Calculated properties

- LiGa in Fd-3m, r2SCAN structure: r2SCAN + Boltzmann transport with a constant relaxation time (remark: this method missed its lab check on Hall coefficients for a constant mean free path; may not be converged) ordinary RH at 295 K (low-field limit, negative if electron-like) 109 ×10⁻¹⁰ m³/C
- Chevrel-type CdMo₆S₈, r2SCAN-optimized geometry: LAK + Boltzmann transport with a constant relaxation time (remark: the same calculation in r2SCAN missed its lab check on Hall coefficients for a constant mean free path) initial slope dρ_H/dB of the ordinary Hall resistivity for B ∥ a at 295 K (negative if electron-like) -0.222 ×10⁻¹⁰ m³/C, ordinary part of the weak-field Hall coefficient at 295 K for H//c (RH < 0 if electron-like) -7.55 ×10⁻¹⁰ m³/C, ordinary Hall coefficient R0 in the weak-field limit at 295 K, averaged over directions (negative for electron-like carriers) -2.66 ×10⁻¹⁰ m³/C
- Ta₅N₆ in P6₃/mcm, r2SCAN-optimized geometry: r2SCAN + Boltzmann transport with a constant relaxation time (remark: this method missed its lab check on Hall coefficients for a constant mean free path; a component's sign depends on the scattering that is assumed) initial slope dρ_H/dB of the ordinary Hall resistivity for B ∥ a at 295 K (negative if electron-like) -7.85 ×10⁻¹⁰ m³/C, ordinary part of the weak-field Hall coefficient at 295 K for H//c (RH < 0 if electron-like) -2.18 ×10⁻¹⁰ m³/C, ordinary Hall coefficient R0 in the weak-field limit at 295 K, averaged over directions (negative for electron-like carriers) -5.96 ×10⁻¹⁰ m³/C
- LaPd₂Al₂ in P4/nmm, r2SCAN-optimized geometry: r2SCAN+SOC + Boltzmann transport with a constant relaxation time (remark: the same calculation in r2SCAN missed its lab check on Hall coefficients for a constant mean free path; the mean Hall coefficient's sign depends on the scattering that is assumed; so anisotropic that a polycrystal's value can lie far from the mean) initial slope dρ_H/dB of the ordinary Hall resistivity for B ∥ a at 295 K (negative if electron-like) 0.851 ×10⁻¹⁰ m³/C, ordinary part of the weak-field Hall coefficient at 295 K for H//c (RH < 0 if electron-like) 1.99 ×10⁻¹⁰ m³/C, ordinary Hall coefficient R0 in the weak-field limit at 295 K, averaged over directions (negative for electron-like carriers) 1.23 ×10⁻¹⁰ m³/C
- LiNi₂Si in Fm-3m: r2SCAN + Boltzmann transport with electron-phonon scattering (remark: this method missed its lab check on Hall coefficients for a constant mean free path) ordinary RH at 295 K (low-field limit, negative if electron-like) 0.772 ×10⁻¹⁰ m³/C, μ_Hall (T = 295 K, e-ph scattering only) 12 cm²/(V s)
- NbPS in Immm, crystal structure from r²SCAN, cell edges a, b, c in order of increasing length: r2SCAN+SOC + Boltzmann transport with a constant mean free path (remark: the same calculation in r2SCAN missed its lab check; so anisotropic that a polycrystal's value can lie far from the mean) initial slope dρ_H/dB of the ordinary Hall resistivity for B ∥ a at 295 K (negative if electron-like) 2.17 ×10⁻¹⁰ m³/C, ordinary low-field Hall coefficient RH for B ∥ b at 295 K (negative for electrons) -14.1 ×10⁻¹⁰ m³/C, ordinary part of the weak-field Hall coefficient at 295 K for H//c (RH < 0 if electron-like) -2.25 ×10⁻¹⁰ m³/C, ordinary Hall coefficient R0 in the weak-field limit at 295 K, averaged over directions (negative for electron-like carriers) -4.71 ×10⁻¹⁰ m³/C
- CaNiIn₂ in Cmcm, after r2SCAN structural relaxation, unit cell with a < c < b: r2SCAN+SOC + Boltzmann transport with a constant relaxation time (remark: the same calculation in r2SCAN missed its lab check on Hall coefficients for a constant mean free path; a component's sign depends on the scattering that is assumed) initial slope dρ_H/dB of the ordinary Hall resistivity for B ∥ a at 295 K (negative if electron-like) 1.00 ×10⁻¹⁰ m³/C, ordinary low-field Hall coefficient RH for B ∥ b at 295 K (negative for electrons) 3.00 ×10⁻¹⁰ m³/C, ordinary part of the weak-field Hall coefficient at 295 K for H//c (RH < 0 if electron-like) 0.036 ×10⁻¹⁰ m³/C, ordinary Hall coefficient R0 in the weak-field limit at 295 K, averaged over directions (negative for electron-like carriers) 1.35 ×10⁻¹⁰ m³/C
- Sc3RhC4 in Immm, r2SCAN structure, axes a < b < c: HSE06 + Boltzmann transport with a constant relaxation time (remark: the same calculation in r2SCAN missed its lab check on Hall coefficients for a constant mean free path; the lattice has imaginary phonons at 295 K in one or more functionals; a component's sign depends on the scattering that is assumed; so anisotropic that a polycrystal's value can lie far from the mean) initial slope dρ_H/dB of the ordinary Hall resistivity for B ∥ a at 295 K (negative if electron-like) 2.10 ×10⁻¹⁰ m³/C, ordinary low-field Hall coefficient RH for B ∥ b at 295 K (negative for electrons) 6.14 ×10⁻¹⁰ m³/C, ordinary part of the weak-field Hall coefficient at 295 K for H//c (RH < 0 if electron-like) 3.08 ×10⁻¹⁰ m³/C, ordinary Hall coefficient R0 in the weak-field limit at 295 K, averaged over directions (negative for electron-like carriers) 3.77 ×10⁻¹⁰ m³/C
- HfRhSn in P-62c, r2SCAN-optimized geometry: PBEsol + Boltzmann transport with a constant relaxation time (remark: the same calculation in r2SCAN missed its lab check on Hall coefficients for a constant mean free path; so anisotropic that a polycrystal's value can lie far from the mean) initial slope dρ_H/dB of the ordinary Hall resistivity for B ∥ a at 295 K (negative if electron-like) -7.17 ×10⁻¹⁰ m³/C, ordinary part of the weak-field Hall coefficient at 295 K for H//c (RH < 0 if electron-like) -8.67 ×10⁻¹⁰ m³/C, ordinary Hall coefficient R0 in the weak-field limit at 295 K, averaged over directions (negative for electron-like carriers) -7.67 ×10⁻¹⁰ m³/C
- molybdenum borocarbide (Mo₂BC) in Cmcm, after r2SCAN structural relaxation, unit cell with c < a < b: r2SCAN + Boltzmann transport with a constant relaxation time (remark: this method missed its lab check on Hall coefficients for a constant mean free path; the lattice has imaginary phonons at 295 K in one or more functionals; so anisotropic that a polycrystal's value can lie far from the mean) initial slope dρ_H/dB of the ordinary Hall resistivity for B ∥ a at 295 K (negative if electron-like) -1.82 ×10⁻¹⁰ m³/C, ordinary low-field Hall coefficient RH for B ∥ b at 295 K (negative for electrons) -1.36 ×10⁻¹⁰ m³/C, ordinary part of the weak-field Hall coefficient at 295 K for H//c (RH < 0 if electron-like) -2.47 ×10⁻¹⁰ m³/C, ordinary Hall coefficient R0 in the weak-field limit at 295 K, averaged over directions (negative for electron-like carriers) -1.89 ×10⁻¹⁰ m³/C
- anti-ThCr2Si2-type La₂BiO₂, r2SCAN-optimized geometry: LAK + Boltzmann transport with a constant mean free path (remark: the same calculation in r2SCAN missed its lab check; so anisotropic that a polycrystal's value can lie far from the mean; numerically unsure, as it hardly conducts in one direction) initial slope dρ_H/dB of the ordinary Hall resistivity for B ∥ a at 295 K (negative if electron-like) 7.05 ×10⁻¹⁰ m³/C, ordinary part of the weak-field Hall coefficient at 295 K for H//c (RH < 0 if electron-like) -0.007 ×10⁻¹⁰ m³/C, ordinary Hall coefficient R0 in the weak-field limit at 295 K, averaged over directions (negative for electron-like carriers) 4.70 ×10⁻¹⁰ m³/C
- Nb₅Si₃B in P6₃/mcm, r2SCAN-optimized geometry: HSE06 + Boltzmann transport with a constant relaxation time (remark: the same calculation in r2SCAN missed its lab check on Hall coefficients for a constant mean free path; the mean Hall coefficient's sign depends on the scattering that is assumed) initial slope dρ_H/dB of the ordinary Hall resistivity for B ∥ a at 295 K (negative if electron-like) -5.11 ×10⁻¹⁰ m³/C, ordinary part of the weak-field Hall coefficient at 295 K for H//c (RH < 0 if electron-like) 1.51 ×10⁻¹⁰ m³/C, ordinary Hall coefficient R0 in the weak-field limit at 295 K, averaged over directions (negative for electron-like carriers) -2.90 ×10⁻¹⁰ m³/C
- MgGa₂ in Pbam, after r2SCAN structural relaxation, unit cell with c < a < b: r2SCAN + Boltzmann transport with a constant mean free path (remark: this method missed its lab check; so anisotropic that a polycrystal's value can lie far from the mean) initial slope dρ_H/dB of the ordinary Hall resistivity for B ∥ a at 295 K (negative if electron-like) 1.03 ×10⁻¹⁰ m³/C, ordinary low-field Hall coefficient RH for B ∥ b at 295 K (negative for electrons) -1.15 ×10⁻¹⁰ m³/C, ordinary part of the weak-field Hall coefficient at 295 K for H//c (RH < 0 if electron-like) 9.17 ×10⁻¹⁰ m³/C, ordinary Hall coefficient R0 in the weak-field limit at 295 K, averaged over directions (negative for electron-like carriers) 3.02 ×10⁻¹⁰ m³/C
- LaIrSi in P2₁3, r2SCAN-optimized geometry: LAK + Boltzmann transport with a constant relaxation time (remark: the same calculation in r2SCAN missed its lab check on Hall coefficients for a constant mean free path) ordinary RH at 295 K (low-field limit, negative if electron-like) 8.29 ×10⁻¹⁰ m³/C
- LaAlSi₂ in P-3m1, r2SCAN-optimized geometry: r2SCAN+SOC + Boltzmann transport with a constant mean free path (remark: the same calculation in r2SCAN missed its lab check; so anisotropic that a polycrystal's value can lie far from the mean) initial slope dρ_H/dB of the ordinary Hall resistivity for B ∥ a at 295 K (negative if electron-like) -11.0 ×10⁻¹⁰ m³/C, ordinary part of the weak-field Hall coefficient at 295 K for H//c (RH < 0 if electron-like) -11.7 ×10⁻¹⁰ m³/C, ordinary Hall coefficient R0 in the weak-field limit at 295 K, averaged over directions (negative for electron-like carriers) -11.2 ×10⁻¹⁰ m³/C
- Lu₆Ni₂Sn in Immm, crystal structure from r²SCAN, cell edges a, b, c in order of increasing length: PBEsol + Boltzmann transport with a constant relaxation time (remark: the same calculation in r2SCAN missed its lab check on Hall coefficients for a constant mean free path) initial slope dρ_H/dB of the ordinary Hall resistivity for B ∥ a at 295 K (negative if electron-like) 1.42 ×10⁻¹⁰ m³/C, ordinary low-field Hall coefficient RH for B ∥ b at 295 K (negative for electrons) -2.02 ×10⁻¹⁰ m³/C, ordinary part of the weak-field Hall coefficient at 295 K for H//c (RH < 0 if electron-like) -2.28 ×10⁻¹⁰ m³/C, ordinary Hall coefficient R0 in the weak-field limit at 295 K, averaged over directions (negative for electron-like carriers) -0.962 ×10⁻¹⁰ m³/C
- molybdenum nickel boride (Mo₂NiB₂) in Immm, crystal structure from r²SCAN, cell edges a, b, c in order of increasing length: LAK + Boltzmann transport with a constant relaxation time (remark: the same calculation in r2SCAN missed its lab check on Hall coefficients for a constant mean free path) initial slope dρ_H/dB of the ordinary Hall resistivity for B ∥ a at 295 K (negative if electron-like) 5.17 ×10⁻¹⁰ m³/C, ordinary low-field Hall coefficient RH for B ∥ b at 295 K (negative for electrons) -4.99 ×10⁻¹⁰ m³/C, ordinary part of the weak-field Hall coefficient at 295 K for H//c (RH < 0 if electron-like) 3.82 ×10⁻¹⁰ m³/C, ordinary Hall coefficient R0 in the weak-field limit at 295 K, averaged over directions (negative for electron-like carriers) 1.33 ×10⁻¹⁰ m³/C
- HfGeTe in P4/nmm, r2SCAN-optimized geometry: r2SCAN + Boltzmann transport with a constant mean free path (remark: this method missed its lab check; so anisotropic that a polycrystal's value can lie far from the mean) initial slope dρ_H/dB of the ordinary Hall resistivity for B ∥ a at 295 K (negative if electron-like) -13.5 ×10⁻¹⁰ m³/C, ordinary part of the weak-field Hall coefficient at 295 K for H//c (RH < 0 if electron-like) 0.857 ×10⁻¹⁰ m³/C, ordinary Hall coefficient R0 in the weak-field limit at 295 K, averaged over directions (negative for electron-like carriers) -8.71 ×10⁻¹⁰ m³/C
- HfMoP in P-62m, r2SCAN-optimized geometry: r2SCAN+SOC + Boltzmann transport with a constant mean free path (remark: the same calculation in r2SCAN missed its lab check; the mean Hall coefficient's sign depends on the scattering that is assumed; so anisotropic that a polycrystal's value can lie far from the mean) initial slope dρ_H/dB of the ordinary Hall resistivity for B ∥ a at 295 K (negative if electron-like) 7.10 ×10⁻¹⁰ m³/C, ordinary part of the weak-field Hall coefficient at 295 K for H//c (RH < 0 if electron-like) -5.18 ×10⁻¹⁰ m³/C, ordinary Hall coefficient R0 in the weak-field limit at 295 K, averaged over directions (negative for electron-like carriers) 3.00 ×10⁻¹⁰ m³/C
- Ti₃Rh₂In₃ in P-62m, r2SCAN-optimized geometry: r2SCAN+SOC + Boltzmann transport with a constant mean free path (remark: the same calculation in r2SCAN missed its lab check; a component's sign depends on the scattering that is assumed; so anisotropic that a polycrystal's value can lie far from the mean) initial slope dρ_H/dB of the ordinary Hall resistivity for B ∥ a at 295 K (negative if electron-like) -1.96 ×10⁻¹⁰ m³/C, ordinary part of the weak-field Hall coefficient at 295 K for H//c (RH < 0 if electron-like) -25.2 ×10⁻¹⁰ m³/C, ordinary Hall coefficient R0 in the weak-field limit at 295 K, averaged over directions (negative for electron-like carriers) -9.71 ×10⁻¹⁰ m³/C
- β-dimolybdenum nitride, r2SCAN-optimized geometry: r2SCAN+SOC + Boltzmann transport with a constant mean free path (remark: the same calculation in r2SCAN missed its lab check; the lattice has imaginary phonons at 295 K in one or more functionals) initial slope dρ_H/dB of the ordinary Hall resistivity for B ∥ a at 295 K (negative if electron-like) -1.46 ×10⁻¹⁰ m³/C, ordinary part of the weak-field Hall coefficient at 295 K for H//c (RH < 0 if electron-like) -1.83 ×10⁻¹⁰ m³/C, ordinary Hall coefficient R0 in the weak-field limit at 295 K, averaged over directions (negative for electron-like carriers) -1.58 ×10⁻¹⁰ m³/C
- Lu₃Ni₂Ge₃ in Cmcm, crystal structure from r²SCAN, cell edges a, b, c in order of increasing length: r2SCAN+SOC + Boltzmann transport with a constant mean free path (remark: the same calculation in r2SCAN missed its lab check; so anisotropic that a polycrystal's value can lie far from the mean) initial slope dρ_H/dB of the ordinary Hall resistivity for B ∥ a at 295 K (negative if electron-like) -3.16 ×10⁻¹⁰ m³/C, ordinary low-field Hall coefficient RH for B ∥ b at 295 K (negative for electrons) 8.83 ×10⁻¹⁰ m³/C, ordinary part of the weak-field Hall coefficient at 295 K for H//c (RH < 0 if electron-like) 9.63 ×10⁻¹⁰ m³/C, ordinary Hall coefficient R0 in the weak-field limit at 295 K, averaged over directions (negative for electron-like carriers) 5.10 ×10⁻¹⁰ m³/C
- HfV₂H₄ in I4₁/a, r2SCAN-optimized geometry: PBEsol + Boltzmann transport with a constant relaxation time (remark: the same calculation in r2SCAN missed its lab check on Hall coefficients for a constant mean free path) initial slope dρ_H/dB of the ordinary Hall resistivity for B ∥ a at 295 K (negative if electron-like) 0.756 ×10⁻¹⁰ m³/C, ordinary part of the weak-field Hall coefficient at 295 K for H//c (RH < 0 if electron-like) 0.130 ×10⁻¹⁰ m³/C, ordinary Hall coefficient R0 in the weak-field limit at 295 K, averaged over directions (negative for electron-like carriers) 0.547 ×10⁻¹⁰ m³/C
- YNi₂Ge₂ in I4/mmm, r2SCAN-optimized geometry: LAK + Boltzmann transport with a constant relaxation time (remark: the same calculation in r2SCAN missed its lab check on Hall coefficients for a constant mean free path) initial slope dρ_H/dB of the ordinary Hall resistivity for B ∥ a at 295 K (negative if electron-like) 2.10 ×10⁻¹⁰ m³/C, ordinary part of the weak-field Hall coefficient at 295 K for H//c (RH < 0 if electron-like) -1.09 ×10⁻¹⁰ m³/C, ordinary Hall coefficient R0 in the weak-field limit at 295 K, averaged over directions (negative for electron-like carriers) 1.03 ×10⁻¹⁰ m³/C